Crystal, Space group, Case, Functional, Result
(112̄0)-oriented trigonal BiCsGaH surface, P3m1, 6.8 Å film, r²SCAN, electron affinity 2.37 eV
tetragonal BBaIr₂P, I4mm, -, vdW-DF, density of states within about 0.4 eV of the Fermi level 0.280 states/eV per atom